Calculations on AlSe2 [P-3m1, #164] with r²SCAN+D3(BJ) yield an E_f of -0.62 eV per atom.
With SevenNet-0 (machine-learned potential), we obtain for Pb2Zn3SeTe4 [Immm, #71] an E_f of -0.29 eV per atom.
With WC, we obtain for Rh5RuAl6 [Cmmm, #65] an E_f of -1.03 eV per atom.
Calculations on NiPtCu6 [P4/mmm, #123] with MS-B86bl (remark: doubtful: it includes the strain energy of another functional's geometry) yield an E_f of -0.05 eV per atom.
With r2SCAN meta-GGA, we obtain for Mg4Nb2Se9 [P63/m, #176] an E_f of -1.07 eV per atom.
With SG4, we obtain for tetragonal Mo2B [I4/mcm, #140] an E_f of -0.38 eV per atom. Measurements on it find a formation enthalpy of -106.8 kJ/mol, or -0.369 eV/atom (tetragonal).
Calculations on Cd3SiS2F6 [P-3m1] with r²SCAN+D3(BJ) yield an E_f of -2.16 eV per atom.
With MACE-MPA-0 (machine-learned potential), we obtain for BaSr2CdTe4 [P2/m, #10] an E_f of -1.34 eV per atom.
With PET-OMat-S (machine-learned potential), we obtain for Cd6S2SeTe3 [P3m1] an E_f of -0.51 eV per atom.
Calculations on Rh7In [Fm-3m, #225] with r²SCAN+SOC yield an E_f of -0.10 eV per atom.
With DFT (PBEsol), we obtain for GeSi2C2Sn [I-4m2] an E_f of 0.44 eV per atom.
Calculations on Ga5Al3Se5S3 [P3m1] with SevenNet-l3i5+D3(BJ) (machine-learned potential) yield an E_f of -0.66 eV per atom.
Calculations on CaInSbSe [R3m, #160] with DFT (PBEsol) yield an E_f of -0.81 eV per atom.
Calculations on Zn6S5Te [C2] with r2SCAN meta-GGA yield an E_f of -0.89 eV per atom.
With r2SCAN meta-GGA, we obtain for Be2Zn3Se5 [R3m, #160] an E_f of -0.84 eV per atom.
Calculations on TiCu2Al [P4/mmm] with HSE06 hybrid DFT yield an E_f of -0.21 eV per atom.
With DFT (PBEsol), we obtain for ordered TiV2Mo0.5W0.5C2 [Cm, #8] an E_f of -0.51 eV per atom.
Calculations on ordered TaReS0.5Te3.5 [P3m1, #156] with r2SCAN meta-GGA (remark: doubtful: it includes the strain energy of another functional's geometry) yield an E_f of -0.21 eV per atom.
With BEEF-vdW, we obtain for Ga6IrTeSe [P-62m, #189] (remark: doubtful: it includes the strain energy of another functional's geometry) an E_f of -0.14 eV per atom.
With rev-vdW-DF2, we obtain for Ta2Sn3Te10 [P-3m1, #164] an E_f of -0.13 eV per atom.
Calculations on In4Al2PAs5 [P3m1, #156] with PET-OMat-S+D3(BJ) (machine-learned potential) yield an E_f of -0.23 eV per atom.
With WC, we obtain for β-brass (CuZn) an E_f of -0.10 eV per atom. As measured, CuZn (Pm-3m) has a formation enthalpy of -24.1 kJ/mol (ordered).
Calculations on rock-salt InAs with RPA@r²SCAN yield an E_f of -0.10 eV per atom. In the lab, InAs (F-43m) shows a formation enthalpy of -58.6 kJ/mol (298 K).
With DFT-LDA, we obtain for PbSn2ZnTe4 [Pmm2, #25] (remark: doubtful: it includes the strain energy of another functional's geometry) an E_f of -0.19 eV per atom.
With r²SCAN+D3(BJ), we obtain for C8H18N2S4 [C2/m, #12] an E_f of -0.16 eV per atom.
With optB88-vdW, we obtain for TaPtS2Se2 [Cm, #8] (remark: doubtful: it includes the strain energy of another functional's geometry) an E_f of -0.69 eV per atom.
Calculations on SrCa3Mg4 [P4/mmm] with vdW-DF-cx yield an E_f of -0.11 eV per atom.
Calculations on ordered Cs2MgSn0.5Si0.5 [Amm2, #38] with LAK yield an E_f of -0.07 eV per atom.
With HSE06+D3(BJ), we obtain for GeSn3S5Te3 [P3m1] (remark: doubtful: it includes the strain energy of another functional's geometry) an E_f of -0.26 eV per atom.
With RPA@r²SCAN, we obtain for Ti4MoRu3 [P4/mmm] an E_f of -0.57 eV per atom.
With MACE-MPA-0 (machine-learned potential), we obtain for Sc3PtGa5 [P-62m, #189] an E_f of -0.77 eV per atom.
With rev-vdW-DF2, we obtain for PbIBr2 [C2/m] an E_f of -0.57 eV per atom.